Computed values

compound	symmetry	functional	theoretical smallest direct gap [eV]
scandium zirconium oxide Sc2Zr2O7	No. 12	PBEsol	4.355